Calculated properties

unsupported (101) thin film of I41/amd anatase TiO2 with a thickness of 4 metal-atom layers, 2×1 cell, with 2 HCl taken up on each face per 39 Å² cell
functional: r2SCAN+rVV10
remark: not checked against measurements
diagonal component of the surface stress tensor along the 7.55 Å cell edge (tension positive): 0.44 N/m
transverse surface stress (90° to the 7.55 Å cell axis, tensile > 0): 0.86 N/m
shear surface stress along the 7.55 Å cell edge (absolute value): 0.01 N/m